First-principles data

Gold substituting for platinum (AuPt) in Ga3 Pt1 Sr1 (#107) (1-in-5 replacement) was studied in HISS, where its density of states within about 0.4 eV of the Fermi level equals 0.340 states/eV per atom. Y on the Ra site in rocksalt RaO (site fraction 1/16) was studied in HSE06, where its calculated widest gap near the Fermi level equals 3.064 eV and its calculated gap between filled and empty levels equals 0.000 eV. The neutral carbon vacancy (VC) (site 1 of 2) in C3 Hf4 O1 (#65) (32 atoms per supercell, pure elements as reference) was studied in MS-PBEl (remark: doubtful: it includes the strain energy of another functional's geometry), where its defect formation energy equals 3.0 eV. The (0001) face of D024 TiPt₃ (#194) (4.5 Å thick film) was studied in HSE06, where its calculated band gap equals 0.0 eV.